Within r²SCAN-D4/SMD//B3LYP-D4, the aqueous acid etch step on an oxidized Ge nitride surface (cluster Ge(OH)3-NHGe(OH)3, Ge-N bond hydrolyzed with H3O⁺) (3 further explicit waters, etchant at 1 mol/L, associative path) (remark: this method missed its lab check; the change with temperature is unreliable; a lower path may exist) is found to have a log10(k_Eyring/s⁻¹) per bond at 80 °C with 1 mol/L etchant of 6.9 and a log10(k_Eyring/s⁻¹) per bond at 160 °C with 1 mol/L etchant of 5.7.
Within PBE0-D3(BJ)/SMD//B3LYP-D4, the aqueous cleavage of the Mo-O bond of MoO2(OH)-OMoO2OH (a cluster model of MoO3) by H2SO4 (3 further explicit waters, etchant at 1 mol/L, its parts already together, a path on which the metal first binds the new group) (remark: this method missed its lab check; the change with temperature is unreliable; rough, as its top isn't a saddle; the metal has fewer neighbors than in many solids, so may react far more easily than its film; the metal may hold too few waters; ωB97M-V's barriers on metals are below measured ones; forms with a further bridge, which can be much lower, were left out) is found to have a log10 of the Eyring rate constant per bond (s⁻¹) at 80 °C and 1 M preassociated etchant of 6.7 and a log10 of the Eyring rate constant per bond (s⁻¹) at 160 °C and 1 M preassociated etchant of 5.5.
the attack of HF(aq) that breaks the Si–N bond of Si(NH2)2F-NHSiH3 (a cluster representing silicon nitride) (1 further explicit water, etchant at 1 mol/L, associative path) was studied in LC-ωPBE-D3(BJ)/SMD//B3LYP-D4 (remark: this method missed its lab check; the change with temperature is unreliable; probably overstates the barrier, as another protonated group would leave first; ωB97M-V's Si-N barriers are far below those from measured etch rates), where its log10(k_Eyring/s⁻¹) per bond at 80 °C with 1 mol/L etchant equals 0.9.
the aqueous cleavage of the Ge-Si bond of GeH(OH)2-SiH3 (a cluster model of SiGe) by HF (3 further explicit waters, etchant at 1 mol/L, associative path) was studied in DLPNO-CCSD(T)/CBS//B3LYP-D4 plus ωB97M-V/SMD solvation (remark: this method missed its lab check; the change with temperature is unreliable; ωB97M-V's barriers for Ge and SiGe are far above those from measured etch rates), where its log10(k_Eyring/s⁻¹) per bond at 80 °C with 1 mol/L etchant equals -14.2.